Computed values

Formula	Space group	Theory	Spectral reflectance R(λ) at 450 nm [%]	Spectral reflectance R(λ) at 550 nm [%]	Spectral reflectance R(λ) at 633 nm [%]	Spectral reflectance R(λ) at 650 nm [%]
La3RuAl3Sn2	P-62m	DFT (r2SCAN)	51	51	49	48
YZnGa2Al	I-4m2	DFT (r2SCAN)	58	56	56	57
Mg2Pt9Au	P4/mmm	DFT (r2SCAN)	63	65	71	71
Ag2As2Se5	C2/m	r²SCAN+rVV10	26	31	36	36
Zr5Mn4In	P4/mmm	DFT (r2SCAN)	49	52	56	56
LaMgRhIn3	Pmma	DFT (r2SCAN)	52	59	61	60
La3CuN	P4/mbm	r²SCAN+rVV10	41	49	55	56
Hf6Al6N	Fd-3m	DFT (r2SCAN)	52	51	49	50
CaIn2Ge	P4/mmm	DFT (r2SCAN)	73	76	78	78
YMgZn	P-62m	DFT (r2SCAN)	61	65	70	70
Sr2Ag3Zn2	C2/m	DFT (r2SCAN)	55	60	65	66
La3In2Sn	P-3m1	DFT (r2SCAN)	56	57	62	63
Ca2Ni3PtSb4	P-4m2	DFT (r2SCAN)	38	40	50	52
ScRhZnGa	F-43m	DFT (r2SCAN)	38	55	47	46
Sr2Rh4ZnSn3	P-4m2	DFT (r2SCAN)	54	55	59	59
Mg2Zn3	Cmce	DFT (r2SCAN)	77	79	78	77
MnCrS4	P2/m	r²SCAN+rVV10	39	34	32	32
Ta2Pt9In	P4/mmm	DFT (r2SCAN)	60	58	55	54
HfPt5As	P4/mmm	DFT (r2SCAN)	62	55	53	53
Au4InSnBi2	Imma	DFT (r2SCAN)	84	82	81	81
Sc4SnC2As	P-6m2	DFT (r2SCAN)	43	57	52	51
Mg3In2Ga	Cmmm	DFT (r2SCAN)	82	81	74	73
La2Zn	Pnma	DFT (r2SCAN)	66	69	66	66
Sr2Pd3Bi2	C2/m	r²SCAN+rVV10	43	47	49	50
Sr2PdCu3As4	P-4m2	DFT (r2SCAN)	32	28	49	51
MgAuAl	Pnma	DFT (r2SCAN)	58	57	70	72
La2PdSn8	P4/mmm	DFT (r2SCAN)	63	71	71	73
La2MgAl2	Cmmm	DFT (r2SCAN)	55	57	58	58
Sc2MoRh5B2	P4/mbm	DFT (r2SCAN)	53	50	48	48
Ag3SeF2	Immm	DFT (r2SCAN)	21	27	36	38
RbPdSe	C2/m	r²SCAN+rVV10	14	21	36	37
ScCuSi	P63mc	DFT (r2SCAN)	48	57	61	61